- aqueous oxidation of the Ge-Si bond of Ge(OH)2-Si on an edge of a ten-atom cage cut from silicon and capped with H, as on a (100) face, with Si elsewhere (a cluster model of SiGe) by HO2⁻, 3 further explicit waters, etchant at 1 mol/L, multistep oxidation: PBE0-D3(BJ)/SMD//B3LYP-D4 (remark: this method missed its lab check) Gibbs energy of the reactant complex relative to the separated reactants (25 °C) -4.5 kJ/mol, Gibbs energy of the first transition state relative to the separated reactants (Si-O forms, 25 °C) 27.6 kJ/mol, Gibbs energy of the intermediate relative to the separated reactants (with the bond whole, 25 °C) -3.4 kJ/mol, Gibbs energy of the second transition state relative to the separated reactants (Ge-O forms, Ge-Si breaks and O-O breaks, 25 °C) 20.4 kJ/mol, Gibbs energy of the product complex relative to the separated reactants (25 °C) -407.3 kJ/mol
- Si–O bond cleavage in SiF₃-OPO(OH)₂ (a cluster model of phosphosilicate glass) by HF₂⁻ in aqueous solution, 3 further explicit waters, etchant at 1 mol/L, associative path: r2SCAN-D4/SMD//B3LYP-D4 (remark: this method missed its lab check) Gibbs energy of the reactant complex relative to the separated reactants (25 °C) -35.9 kJ/mol
- aqueous cleavage of the Si-O bond of Si(OH)2-O in the ring Si(OH)2O(SiH2O)3 (a cluster model of SiO2) by OH⁻ with N(CH3)4⁺, 3 further explicit waters, etchant at 1 mol/L, its parts already together, associative path: ωB97M-V/SMD//B3LYP-D4 (remark: this method missed its lab check) Gibbs energy of the reactant complex relative to the separated reactants (25 °C) -20.2 kJ/mol, Gibbs energy of the first transition state relative to the separated reactants (Si-O forms and H transfer, 25 °C) 32.6 kJ/mol, Gibbs energy of the intermediate relative to the separated reactants (adduct, 25 °C) -5.8 kJ/mol, Gibbs energy of the second transition state relative to the separated reactants (Si-O breaks, 25 °C) 19.3 kJ/mol, Gibbs energy of the product complex relative to the separated reactants (25 °C) -23.9 kJ/mol
- aqueous Ti-O scission with OH⁻ as the etching species (Ti(OH)₃-OTi(OH)₃ cluster for TiO₂), 6 further explicit waters, etchant at 1 mol/L, hydrolysis: ωB97M-V/SMD//B3LYP-D4 (remark: this method missed its lab check; includes the metal's uptake of water; the metal may hold too few waters; forms with a further bridge, which can be much lower, were left out) Gibbs energy of the reactant complex relative to the separated reactants (25 °C) -46.8 kJ/mol, Gibbs energy of the transition state relative to the separated reactants (Ti-O breaks, 25 °C) -10.2 kJ/mol, Gibbs energy of the product complex relative to the separated reactants (25 °C) -20.7 kJ/mol
- the aqueous cleavage of the Ti-O bond of Ti(OH)3-OSi(OH)3 (a cluster model of a silicate of Ti) by HF with H3O⁺, 3 further explicit waters, etchant at 1 mol/L, its parts already together, a path on which the metal first binds the new group: PBE0-D3(BJ)/SMD//B3LYP-D4 (remark: this method missed its lab check; includes the metal's uptake of water; the metal may hold too few waters; forms with a further bridge, which can be much lower, were left out) Gibbs energy of the reactant complex relative to the separated reactants (25 °C) -13.6 kJ/mol, Gibbs energy of the first intermediate relative to the separated reactants (with the bond whole and a new group other than water on the metal, 25 °C) -52.2 kJ/mol, Gibbs energy of the second intermediate relative to the separated reactants (with the bond whole and a new group other than water on the metal, 25 °C) -24.9 kJ/mol, Gibbs energy of the third transition state relative to the separated reactants (Ti-O breaks, 25 °C) -16.4 kJ/mol
- aqueous cleavage of the Si-Sb bond of Si(OH)3-SbH2 (a cluster model of antimony-doped silicon) by HF, 3 further explicit waters, etchant at 1 mol/L, associative path: r2SCAN-D4/SMD//B3LYP-D4 (remark: this method missed its lab check) Gibbs energy of the reactant complex relative to the separated reactants (25 °C) 14.9 kJ/mol, Gibbs energy of the first transition state relative to the separated reactants (Si-F forms and 2 H transfers, 25 °C) 46.5 kJ/mol, Gibbs energy of the first intermediate relative to the separated reactants (adduct, 25 °C) 31.2 kJ/mol, Gibbs energy of the second transition state relative to the separated reactants (Si-Sb breaks, 25 °C) 40.5 kJ/mol, Gibbs energy of the second intermediate relative to the separated reactants (with the bond broken and a new group on the center, 25 °C) 8.4 kJ/mol, Gibbs energy of the third transition state relative to the separated reactants (H transfer, 25 °C) 5.2 kJ/mol
- Si–O bond cleavage in water of the SiON model cluster Si(NH₂)₂(OH)–OSiH₃ by HF with added H₃PO₄, 3 further explicit waters, etchant at 1 mol/L, its parts already together, associative path: ωB97M-V/C-PCM//B3LYP-D4 (remark: this method missed its lab check) Gibbs energy of the reactant complex relative to the separated reactants (25 °C) 6.1 kJ/mol, Gibbs energy of the first intermediate relative to the separated reactants (adduct, 25 °C) -43.5 kJ/mol, Gibbs energy of the second transition state relative to the separated reactants (H transfer, 25 °C) -37.9 kJ/mol, Gibbs energy of the second intermediate relative to the separated reactants (adduct, 25 °C) -71.1 kJ/mol, Gibbs energy of the third transition state relative to the separated reactants (Si-O forms, 25 °C) -29.0 kJ/mol, Gibbs energy of the third intermediate relative to the separated reactants (adduct, 25 °C) -58.0 kJ/mol
- the aqueous cleavage of the Si-O bond of Si(CH3)(OH)2-OSi(OH)3 (a cluster model of a low-k organosilicate) by HF2⁻, 3 further explicit waters, etchant at 1 mol/L, associative path: ωB97M-V/C-PCM//B3LYP-D4 (remark: this method missed its lab check) Gibbs energy of the reactant complex relative to the separated reactants (25 °C) -3.9 kJ/mol, Gibbs energy of the first intermediate relative to the separated reactants (adduct, 25 °C) 37.7 kJ/mol